Computed values

SevenNet-0 (machine-learned potential) predicts that ScHf2VC4 (P2/m) has a cell volume per atom of 11.7 Å^3/atom.